r²SCAN predicts that tetragonal RhMn₄Ti₅ (space group P4/mmm) has a relative change in magnetic moment per unit volumetric strain, (dM/M)/(dV/V) of 5.37 and a K of 123 GPa.
r2SCAN shifted to the HSE06 gap gives monoclinic LaSO₄Cl (space group P2₁/c) an index of refraction at 589 nm along a principal axis tilted 27° from a of 1.75, a refractive index at 51° from [001] at a wavelength of 589 nm of 1.75 and a RI at 589 nm (along b) of 1.78.
r2SCAN+U gives orthorhombic V₃YRa₂O₈ (space group Cmmm) an electron effective mass m_e* along the a direction of 0.67 m0, an electron mass parallel to the b-axis of 0.89 m0 and an effective electron mass in the c direction of 2.1 m0.
r²SCAN predicts that triclinic C₁₆H₈F₄I₂N₂O₂ (space group P-1) has a r2SCAN band gap without spin-orbit coupling of 1.91 eV.
r²SCAN gives tetragonal AgRu₂La₅ (space group I4/mcm) a position of the reflectivity dip of 410 nm and a reflectance at the dip of 53 %.
r²SCAN predicts that cubic Hf₂NiS₄ (space group Fd-3m) has a CIELAB lightness L* of 62, a CIELAB a* (+ red, − green) of 14, a CIELAB b* of 6 and a CIELAB chroma C* of 15.
r2SCAN+rVV10 shifted to the HSE06 gap gives monoclinic C₉H₂₄Al₂N₂ (space group P2/c) a zero-frequency electronic refractive index of 1.60, a high-frequency dielectric constant of 2.56, a n at 589 nm of 1.62, an optical anisotropy Δn in the long-wavelength limit of 0.011, a birefringence Δn at 589 nm of 0.012 and a ν_d of 53.
r²SCAN predicts that orthorhombic NpLiCsO₃ (space group Cmcm) has an enthalpy of formation of -2.70 eV atom⁻¹.
r²SCAN predicts that tetragonal ordered LaAg₂In₀.₅Ga₁.₅ (space group P-4m2) has an unscreened plasma frequency of 4.85 eV, a root-mean-square Fermi velocity of 5.70 ×10⁵ m/s, an interconnect figure of merit ρλ of 13.2 ×10⁻¹⁶ Ω m², a lowest plasma frequency ω_p of 4.29 eV, a maximum plasma energy ħω_p of 5.10 eV and a product of bulk resistivity and mean free path (ρ_0λ) along the optimal axis of 11.8 ×10⁻¹⁶ Ω m².
r²SCAN predicts that cubic Pd₄SrGe₁₂ (space group Im-3) (remark: metallic, and in good metals electrons carry most of the heat) has a Pugh's ductility index (B/G) of 10.5, a speed of sound (longitudinal) of 3.95 km/s, a shear wave velocity of 1.15 km/s, an average acoustic velocity of 1.31 km/s, a Debye temperature of 145 K and a minimum lattice thermal conductivity of 0.48 W m⁻¹ K⁻¹.
r2SCAN+U gives trigonal FeLuTeO₆ (space group P-31c) a m*_DOS (electrons) of 18 m0, a CB effective density of states at 300 K of 1.9e+21 per cm³, an energy separation to the next conduction band of the same spin of 0.00 eV, a hole effective mass m_h* of 9.9 m0, a valence band DOS mass of 16 m0 and a hole effective density of states (Nv) at 300 K of 1.5e+21 per cm³.
r2SCAN+rVV10 predicts that tetragonal Cs₂AtBr₇ (space group I4/mmm) has a volume per atom of 41.6 A^3/atom.
r2SCAN+U+rVV10 gives LiTiCl4 (space group P2/m) an average spin moment per Ti atom including induced moments of 1 μ_B.
r²SCAN gives triclinic Ga₂FeSeS₃ (space group P1) a magnetization M of 0.00 μB/atom.
r²SCAN predicts that triclinic CuZn₄Te₄O₁₂Cl₂ (space group P-1) has a separation of the two highest valence bands in the VBM spin channel of 0.23 eV.
r²SCAN predicts that orthorhombic AlGaZnZr (space group Pmmm) has a R(450 nm) of 55 %, a R(550 nm) of 52 %, a R(633 nm) of 48 % and a R(650 nm) of 47 %.
HSE predicts that Na2CdSn (space group P63/mmc) has a theoretical energy gap of 0.00 eV.
r²SCAN predicts that trigonal In₂Pt₃NiY₂ (space group P3m1) has a N(E_F) with SOC of 0.58 per eV per atom.
r²SCAN predicts that trigonal BaHfP₂O₈ (space group P-3) has a distance between the nearest phosphorus and oxygen atoms of 1.51 Å, a distance between the nearest hafnium and oxygen atoms of 2.06 Å and a distance between the nearest barium and oxygen atoms of 3.00 Å.
HSE gives hexagonal Sr₇H₁₂Cl₂ (space group P-6) a theoretical energy gap of 4.96 eV.
r²SCAN gives Ra3Ti2O7 (space group I4/mmm) a m_h* (ab plane) of 2.4 m0 and a hole effective mass along the c axis of 2.5 m0.
r2SCAN+rVV10 predicts that Bi(HSeO3)(SeO3) (space group Cc) has a mean Bader effective charge Q_B of Bi of 2.06 e, a mean Bader effective charge Q_B of H of 0.63 e, a mean Bader effective charge Q_B of Se of 2.09 e and a mean Bader effective charge Q_B of O of -1.15 e.
r²SCAN predicts that orthorhombic InZn₅Ag₆ (space group Cmmm) has a R(450 nm) of 68 %, a R(550 nm) of 70 %, a R(633 nm) of 73 % and a R(650 nm) of 74 %.
r²SCAN gives tetragonal Ga₃PdCa (space group I4mm) a R(450 nm) of 52 %, a R(550 nm) of 70 %, a R(633 nm) of 73 % and a R(650 nm) of 73 %.